crystal; symmetry; system; method; remark; result
Ge₄La₂Pd₃Zn; C222, no. 21; In replacing Ge (site 2 of 3), sublattice concentration 1/12; optB88-vdW; doubtful: it includes the strain energy of another functional's geometry; substitution energy 0.25 eV
AgCl₃Mg; R3̄, no. 148; -; r2SCAN; -; E_f -1.54 eV per atom
RaAs3; C2/m; Cs substituting for Ra, 1 in 8; PET-MAD-S 1.6 (machine-learned potential); -; substitution energy 1.15 eV
TiNb4Ge3; I4/mcm; (101) surface, 9.0 Å film; r2SCAN; -; electron work function 4.12 eV
HfS₂Se₂V; -; sheet; HSE06; -; "DOS within ~0.4 eV of EF 0.084 states/eV per atom; spin polarisation near the Fermi level 34.87 %; largest local magnetic moment (spin contribution) 1.320 Bohr magnetons"
BaCa₂Mg; P4/mmm, no. 123; -; r2SCAN; -; "lattice constant a 3.993 Å; c-axis lattice parameter 10.63 Å"
Al₃Rh(112̄0); P6₃/mmc, no. 194; thickness t = 4.3 Å; HISS; doubtful; DOS within ~0.2 eV of EF 0.238 states/eV per atom
As₂FeNb₆(101̄0); P6̄2m, no. 189; thickness t = 12.2 Å; PBEsol; -; DOS within ~0.2 eV of EF 0.841 states/eV per atom
Bi₂MgSn(110); I4̄2d, no. 122; thickness t = 9.5 Å; r2SCAN; -; ionisation energy 4.58 eV
BaLaNiO₆Ru; I4̄, no. 82; Cr replacing Ru, sublattice concentration 1/4; PBEsol; doubtful: the moment doesn't fit the electron count, so bands are partly filled on this k-mesh; "DOS within ~0.4 eV of EF 0.372 states/eV per atom; spin polarisation near the Fermi level 27.17 %; total spin magnetic moment of the cell 17.73 Bohr magnetons; largest local magnetic moment (spin contribution) 1.578 Bohr magnetons"
Al₅NbNiRu₅; I4̄m2, no. 119; neutral Al vacancy defect (site 1 of 3), cell size N_atoms = 24; r2SCAN; -; "avg. 1NN radial relaxation around the defect (+ outward, − inward) -0.017 Å; max. displacement of host atoms 0.046 Å"
AgO₂Rb(100); Cmcm, no. 63; thickness t = 4.6 Å; PBEsol; -; ionisation energy 3.51 eV
MgZn2SSe2; I-4m2; (100) surface, 4.0 Å film; HSE06; -; ionisation energy 6.67 eV
ordered MgSc₂Sn₁.₅Si₀.₅; Amm2, no. 38; -; r2SCAN; -; E_f -0.58 eV per atom
Al₃Ca₂(100); Fdd2, no. 43; thickness t = 12.7 Å; HSE06; -; DOS within ~0.2 eV of EF 0.463 states/eV per atom
Y3Au2Al; P4/mmm; -; HSE06; -; "single-crystal elastic constant C33 116.5 GPa; single-crystal elastic constant C44 43.16 GPa; Hill-averaged Poisson ratio 0.292; longitudinal acoustic velocity (polycrystalline average) 3.980 km s⁻¹; polycrystalline shear wave velocity 2.156 km s⁻¹; Debye temperature (elastic) 250.5 K"
Au₄SbSr; F4̄3m, no. 216; neutral Sr vacancy defect, cell size N_atoms = 24; PBEsol; -; DOS within ~0.4 eV of EF 0.396 states/eV per atom
Cu2Al; Cmcm; (001) surface, 4.2 Å film; r2SCAN; -; "average distance from each atom to its closest neighbor 2.538 Å; height difference between the highest and lowest nuclei in the film 2.255 Å; separation of the closest pair of atoms 2.533 Å"
Ni6SnSe2; Cm; -; r2SCAN; -; DOS within ~0.4 eV of EF 0.697 states/eV per atom
Ge₂PdPt₃(010); Pmc2₁, no. 26; thickness t = 15.2 Å; r2SCAN; -; specific surface energy 1.22 J/m^2
BCaCo₂P; I4mm, no. 107; Pd replacing Co, sublattice concentration 1/10; r2SCAN; -; DOS within ~0.4 eV of EF 0.401 states/eV per atom
Ca₂LaRuSr; P4/mmm, no. 123; neutral La vacancy defect, cell size N_atoms = 30; PBEsol; -; DOS within ~0.4 eV of EF 0.878 states/eV per atom
AgBaLaS₃; Cmcm, no. 63; Cl replacing S (5-fold site), sublattice concentration 1/18; r2SCAN+SOC; doubtful: it includes the strain energy of another functional's geometry; substitution energy 0.49 eV
AuBiSr₂(110); Fm3̄m, no. 225; thickness t = 13.9 Å; HSE06; -; specific surface energy 0.50 J/m^2